Simulation summary

According to r²SCAN with half a core hole, an O atom (neighbours Zn at 1.92 Å (which has 4 O), Zn at 2.01 Å (4 O), In at 2.22 Å (5 O), In at 2.27 Å (6 O)) in non-crystalline In-Zn oxide of metal composition In:Zn = 1:1 (defect-free, melt-quenched sample 7, broadened by 1 eV, energy scale aligned to the experimental peak of ZnO) (remark: not checked against measurements; a learned potential made the glass) has an O K-edge XANES peak height (absolute cross section, peak 1 of 3) of 0.82 Mb, an oxygen K-edge photoabsorption cross section at peak 2 of 3 of 1.24 Mb and a σ_abs at the 3rd of 3 O K-edge peaks of 0.66 Mb. According to r²SCAN with half a core hole, an O atom (neighbours Ga at 1.77 Å (which has 4 O), Ga at 1.80 Å (4 O); 2.2 Å from the defect) at an O vacancy (charge +2; the missing O was bonded to 1 In and 2 Ga; nearest metals Ga at 2.0 Å, In at 2.4 Å, Ga at 2.5 Å, Ga at 3.4 Å and Ga at 3.7 Å) in amorphous In-Ga oxide (In:Ga = 1:5) (1 eV broadening, energy scale calibrated to ZnO's measured peak) (remark: not checked against measurements; a learned potential made the glass; the structure isn't a minimum in HSE06; includes a lasting rearrangement of the glass) has an O K-edge XANES peak height (absolute cross section, peak 1 of 4) of 0.88 Mb, an oxygen K-edge photoabsorption cross section at peak 2 of 4 of 0.91 Mb, a σ_abs at the 3rd of 4 O K-edge peaks of 0.72 Mb and an O K-edge NEXAFS peak height (absolute cross section, 4th of 4 peaks) of 0.57 Mb. According to LAK with a full core hole on r²SCAN geometries, an O atom (neighbours Ga at 1.90 Å (which has 4 O), In at 2.08 Å (7 O), In at 2.25 Å (6 O), In at 2.28 Å (6 O)) in non-crystalline In-Ga oxide of metal composition In:Ga = 1:2 (defect-free, melt-quenched sample 7, broadened by 1 eV, energy scale aligned to the experimental peak of ZnO) (remark: not checked against measurements; a learned potential made the glass) has an O K-edge XANES peak height (absolute cross section, peak 1 of 2) of 1.37 Mb and an oxygen K-edge photoabsorption cross section at peak 2 of 2 of 0.93 Mb. At the LAK with a full core hole on r²SCAN geometries level, an O atom (neighbours Ga at 1.85 Å (which has 5 O), Zn at 1.93 Å (4 O), Zn at 2.02 Å (4 O)) in non-crystalline Ga-Zn oxide of metal composition Ga:Zn = 2:1 (defect-free, melt-quenched sample 5, broadened by 1 eV, energy scale aligned to the experimental peak of ZnO) (remark: not checked against measurements; a learned potential made the glass) shows an O K-edge XANES peak height (absolute cross section, peak 1 of 3) of 1.21 Mb, an oxygen K-edge photoabsorption cross section at peak 2 of 3 of 0.52 Mb and a σ_abs at the 3rd of 3 O K-edge peaks of 0.44 Mb. According to LAK with a full core hole on r²SCAN geometries, an O atom (neighbours Ga at 1.81 Å (which has 4 O), In at 2.05 Å (5 O), In at 2.13 Å (6 O)) in amorphous InGaZnO4 (cooled at 3 K/ps) (defect-free, quenched sample 7, 1 eV broadening, energy scale calibrated to ZnO's measured peak) (remark: not checked against measurements; a learned potential made the glass) has an O K-edge XANES peak height (absolute cross section, peak 1 of 2) of 1.18 Mb and an oxygen K-edge photoabsorption cross section at peak 2 of 2 of 0.71 Mb. According to LAK with a full core hole on r²SCAN geometries, an O atom (of a hydroxyl; neighbours Ga at 1.83 Å (which has 4 O), Zn at 2.00 Å (4 O); H at 1.035 Å; 1.04 Å from the defect) at interstitial H (charge +1; as a hydroxyl; nearest metals Ga at 2.3 Å, Zn at 2.3 Å, Ga at 2.4 Å, Ga at 2.6 Å and Zn at 2.8 Å) in non-crystalline Ga-Zn oxide of metal composition Ga:Zn = 1:1 (spectral broadening 1 eV, measured ZnO peak used as the energy calibration standard) (remark: not checked against measurements; a learned potential made the glass) has an absorption cross-section at the only O K-edge peak of 1.49 Mb. At the r²SCAN with a full core hole level, an O atom (neighbours Zn at 1.98 Å (which has 4 O), In at 2.11 Å (5 O), In at 2.11 Å (6 O)) in amorphous mixed oxide of indium, gallium and zinc in the atomic proportions 2:3:1 (defect-free, melt-quenched sample 8, broadened by 1 eV, energy scale aligned to the experimental peak of ZnO) (remark: not checked against measurements; a learned potential made the glass) shows an O K-edge XANES peak height (absolute cross section, peak 1 of 5) of 0.97 Mb, an oxygen K-edge photoabsorption cross section at peak 2 of 5 of 0.74 Mb, a σ_abs at the 3rd of 5 O K-edge peaks of 0.71 Mb, an O K-edge NEXAFS peak height (absolute cross section, 4th of 5 peaks) of 0.56 Mb and an O K-edge NEXAFS peak height (absolute cross section, 5th of 5 peaks) of 0.38 Mb. According to r²SCAN with half a core hole, an O atom (of a hydroxyl; neighbours Ga at 1.91 Å (which has 5 O), Zn at 2.07 Å (5 O); H at 0.971 Å; 0.97 Å from the defect) at interstitial H (charge +1; as a hydroxyl; nearest metals Ga at 2.3 Å, Ga at 2.4 Å, Zn at 2.5 Å, Zn at 2.9 Å and Ga at 3.1 Å) in amorphous mixed oxide of indium, gallium and zinc in the atomic proportions 1:3:2 (spectral broadening 1 eV, measured ZnO peak used as the energy calibration standard) (remark: not checked against measurements; a learned potential made the glass; includes a lasting rearrangement of the glass) has an O K-edge XANES peak height (absolute cross section, peak 1 of 3) of 1.31 Mb, an oxygen K-edge photoabsorption cross section at peak 2 of 3 of 1.06 Mb and a σ_abs at the 3rd of 3 O K-edge peaks of 1.13 Mb. According to r²SCAN with half a core hole, an O atom (neighbours Ga at 1.77 Å (which has 4 O), Ga at 1.79 Å (5 O)) in non-crystalline Ga-Zn oxide of metal composition Ga:Zn = 5:1 (defect-free, melt-quenched sample 1, broadened by 1 eV, energy scale aligned to the experimental peak of ZnO) (remark: not checked against measurements; a learned potential made the glass) has an O K-edge XANES peak height (absolute cross section, peak 1 of 2) of 0.90 Mb and an oxygen K-edge photoabsorption cross section at peak 2 of 2 of 0.95 Mb. According to r²SCAN with half a core hole, an O atom (neighbours Ga at 1.84 Å (which has 5 O), Ga at 1.86 Å (4 O), In at 2.15 Å (5 O)) in amorphous mixed oxide of indium, gallium and zinc in the atomic proportions 1:2:1 (defect-free, melt-quenched sample 6, broadened by 1 eV, energy scale aligned to the experimental peak of ZnO) (remark: not checked against measurements; a learned potential made the glass) has an O K-edge XANES peak height (absolute cross section, peak 1 of 3) of 0.73 Mb, an oxygen K-edge photoabsorption cross section at peak 2 of 3 of 1.30 Mb and a σ_abs at the 3rd of 3 O K-edge peaks of 0.36 Mb. According to LAK with a full core hole on r²SCAN geometries, an O atom (neighbours Ga at 1.83 Å (which has 4 O), Ga at 2.07 Å (5 O), In at 2.26 Å (6 O), In at 2.45 Å (6 O)) in amorphous mixed oxide of indium, gallium and zinc in the atomic proportions 4:1:1 (defect-free, melt-quenched sample 6, broadened by 1 eV, energy scale aligned to the experimental peak of ZnO) (remark: not checked against measurements; a learned potential made the glass) has an O K-edge XANES peak height (absolute cross section, peak 1 of 4) of 1.02 Mb, an oxygen K-edge photoabsorption cross section at peak 2 of 4 of 1.12 Mb, a σ_abs at the 3rd of 4 O K-edge peaks of 0.74 Mb and an O K-edge NEXAFS peak height (absolute cross section, 4th of 4 peaks) of 0.56 Mb. At the r²SCAN with a full core hole level, an O atom (neighbours Zn at 1.99 Å (which has 5 O), In at 2.18 Å (5 O), In at 2.24 Å (5 O), In at 2.26 Å (6 O)) in amorphous In-Ga-Zn oxide (In:Ga:Zn = 2:1:2) (defect-free, quenched sample 6, 1 eV broadening, energy scale calibrated to ZnO's measured peak) (remark: not checked against measurements; a learned potential made the glass) shows an O K-edge XANES peak height (absolute cross section, peak 1 of 4) of 1.06 Mb, an oxygen K-edge photoabsorption cross section at peak 2 of 4 of 0.68 Mb, a σ_abs at the 3rd of 4 O K-edge peaks of 0.38 Mb and an O K-edge NEXAFS peak height (absolute cross section, 4th of 4 peaks) of 0.39 Mb. According to LAK with a full core hole on r²SCAN geometries, an O atom (neighbours Zn at 1.96 Å (which has 4 O), Zn at 2.03 Å (4 O), Zn at 2.05 Å (4 O), Zn at 2.24 Å (5 O)) in amorphous In-Zn oxide (In:Zn = 1:2) (defect-free, quenched sample 2, 1 eV broadening, energy scale calibrated to ZnO's measured peak) (remark: not checked against measurements; a learned potential made the glass) has an O K-edge XANES peak height (absolute cross section, peak 1 of 3) of 1.13 Mb, an oxygen K-edge photoabsorption cross section at peak 2 of 3 of 0.68 Mb and a σ_abs at the 3rd of 3 O K-edge peaks of 0.43 Mb. According to r²SCAN with a full core hole, an O atom (neighbours Ga at 1.85 Å (which has 5 O), Zn at 1.93 Å (4 O), Ga at 1.96 Å (5 O)) in amorphous mixed oxide of indium, gallium and zinc in the atomic proportions 1:3:6 (defect-free, melt-quenched sample 5, broadened by 1 eV, energy scale aligned to the experimental peak of ZnO) (remark: not checked against measurements; a learned potential made the glass) has an O K-edge XANES peak height (absolute cross section, peak 1 of 4) of 0.83 Mb, an oxygen K-edge photoabsorption cross section at peak 2 of 4 of 0.85 Mb, a σ_abs at the 3rd of 4 O K-edge peaks of 0.85 Mb and an O K-edge NEXAFS peak height (absolute cross section, 4th of 4 peaks) of 0.37 Mb. According to LAK with a full core hole on r²SCAN geometries, an O atom (neighbours Ga at 1.86 Å (which has 4 O), Zn at 2.10 Å (5 O), In at 2.13 Å (6 O), In at 2.44 Å (5 O)) in amorphous mixed oxide of indium, gallium and zinc in the atomic proportions 3:2:1 (defect-free, melt-quenched sample 2, broadened by 1 eV, energy scale aligned to the experimental peak of ZnO) (remark: not checked against measurements; a learned potential made the glass) has an O K-edge XANES peak height (absolute cross section, peak 1 of 2) of 1.10 Mb and an oxygen K-edge photoabsorption cross section at peak 2 of 2 of 0.80 Mb. According to r²SCAN with a full core hole, an O atom (neighbours Ga at 1.87 Å (which has 4 O), Ga at 1.94 Å (6 O), Zn at 1.95 Å (4 O), Zn at 2.39 Å (5 O)) in amorphous mixed oxide of indium, gallium and zinc in the atomic proportions 1:4:1 (defect-free, melt-quenched sample 8, broadened by 1 eV, energy scale aligned to the experimental peak of ZnO) (remark: not checked against measurements; a learned potential made the glass) has an O K-edge XANES peak height (absolute cross section, peak 1 of 3) of 0.93 Mb, an oxygen K-edge photoabsorption cross section at peak 2 of 3 of 1.16 Mb and a σ_abs at the 3rd of 3 O K-edge peaks of 1.03 Mb. At the LAK with a full core hole on r²SCAN geometries level, an O atom (neighbours Ga at 1.82 Å (which has 4 O), Zn at 1.99 Å (4 O), In at 2.10 Å (5 O); 2.57 Å from the defect) at an O vacancy (charge +2; the missing O was bonded to 2 In and 1 Ga; nearest metals In at 1.4 Å, In at 2.5 Å, Zn at 2.9 Å, Ga at 3.0 Å and Zn at 3.3 Å) in amorphous mixed oxide of indium, gallium and zinc in the atomic proportions 5:1:3 (spectral broadening 1 eV, measured ZnO peak used as the energy calibration standard) (remark: not checked against measurements; a learned potential made the glass; includes a lasting rearrangement of the glass) shows an O K-edge XANES peak height (absolute cross section, peak 1 of 4) of 0.99 Mb, an oxygen K-edge photoabsorption cross section at peak 2 of 4 of 0.78 Mb, a σ_abs at the 3rd of 4 O K-edge peaks of 0.52 Mb and an O K-edge NEXAFS peak height (absolute cross section, 4th of 4 peaks) of 0.47 Mb. According to LAK with a full core hole on r²SCAN geometries, an O atom (neighbours In at 2.14 Å (which has 6 O), In at 2.15 Å (7 O), In at 2.19 Å (6 O), In at 2.26 Å (5 O)) in amorphous In-Zn oxide (In:Zn = 5:1) (defect-free, quenched sample 6, 1 eV broadening, energy scale calibrated to ZnO's measured peak) (remark: not checked against measurements; a learned potential made the glass) has an O K-edge XANES peak height (absolute cross section, peak 1 of 2) of 1.16 Mb and an oxygen K-edge photoabsorption cross section at peak 2 of 2 of 0.92 Mb. At the LAK with a full core hole on r²SCAN geometries level, an O atom (neighbours Zn at 2.03 Å (which has 4 O), Zn at 2.09 Å (4 O), In at 2.10 Å (6 O), In at 2.20 Å (6 O)) in amorphous mixed oxide of indium, gallium and zinc in the atomic proportions 4:2:3 (defect-free, melt-quenched sample 5, broadened by 1 eV, energy scale aligned to the experimental peak of ZnO) (remark: not checked against measurements; a learned potential made the glass) shows an O K-edge XANES peak height (absolute cross section, peak 1 of 2) of 0.93 Mb and an oxygen K-edge photoabsorption cross section at peak 2 of 2 of 0.94 Mb. At the r²SCAN with half a core hole level, an O atom (neighbours Zn at 1.91 Å (which has 4 O), Zn at 1.98 Å (4 O), Zn at 1.98 Å (4 O), Zn at 2.04 Å (4 O)) in amorphous Ga-Zn oxide (Ga:Zn = 1:5) (defect-free, quenched sample 4, 1 eV broadening, energy scale calibrated to ZnO's measured peak) (remark: not checked against measurements; a learned potential made the glass) shows an O K-edge XANES peak height (absolute cross section, peak 1 of 3) of 0.88 Mb, an oxygen K-edge photoabsorption cross section at peak 2 of 3 of 1.05 Mb and a σ_abs at the 3rd of 3 O K-edge peaks of 0.52 Mb. According to LAK with a full core hole on r²SCAN geometries, an O atom (neighbours Ga at 1.86 Å (which has 4 O), In at 2.13 Å (4 O), In at 2.19 Å (5 O); 1.49 Å from the defect) at an O vacancy (charge +2; the missing O was bonded to 2 In and 1 Ga; nearest metals Ga at 1.8 Å, In at 2.4 Å, In at 2.6 Å, Zn at 3.2 Å and In at 3.5 Å) in amorphous mixed oxide of indium, gallium and zinc in the atomic proportions 5:1:6 (spectral broadening 1 eV, measured ZnO peak used as the energy calibration standard) (remark: not checked against measurements; a learned potential made the glass) has an O K-edge XANES peak height (absolute cross section, peak 1 of 3) of 1.15 Mb, an oxygen K-edge photoabsorption cross section at peak 2 of 3 of 0.60 Mb and a σ_abs at the 3rd of 3 O K-edge peaks of 0.43 Mb. At the r²SCAN with a full core hole level, an O atom (of a hydroxyl; neighbours Zn at 1.96 Å (which has 4 O), In at 2.30 Å (6 O), In at 2.30 Å (5 O); H at 0.975 Å; 0.98 Å from the defect) at interstitial H (charge +1; as a hydroxyl; nearest metals In at 2.6 Å, Zn at 2.6 Å, In at 2.7 Å, In at 2.7 Å and In at 3.0 Å) in non-crystalline In-Zn oxide of metal composition In:Zn = 2:1 (spectral broadening 1 eV, measured ZnO peak used as the energy calibration standard) (remark: not checked against measurements; a learned potential made the glass; includes a lasting rearrangement of the glass) shows an O K-edge XANES peak height (absolute cross section, peak 1 of 4) of 1.31 Mb, an oxygen K-edge photoabsorption cross section at peak 2 of 4 of 0.76 Mb, a σ_abs at the 3rd of 4 O K-edge peaks of 0.62 Mb and an O K-edge NEXAFS peak height (absolute cross section, 4th of 4 peaks) of 0.45 Mb. At the LAK with a full core hole on r²SCAN geometries level, an O atom (of a hydroxyl; neighbours Zn at 1.89 Å (which has 4 O), Zn at 2.04 Å (5 O), In at 2.30 Å (6 O); H at 0.970 Å; 0.97 Å from the defect) at interstitial H (charge +1; as a hydroxyl; nearest metals Zn at 2.3 Å, Zn at 2.4 Å, Ga at 2.5 Å, In at 2.9 Å and In at 2.9 Å) in amorphous In-Ga-Zn oxide (In:Ga:Zn = 2:1:3) (1 eV broadening, energy scale calibrated to ZnO's measured peak) (remark: not checked against measurements; a learned potential made the glass) shows an O K-edge XANES peak height (absolute cross section, peak 1 of 3) of 1.38 Mb, an oxygen K-edge photoabsorption cross section at peak 2 of 3 of 0.83 Mb and a σ_abs at the 3rd of 3 O K-edge peaks of 0.66 Mb.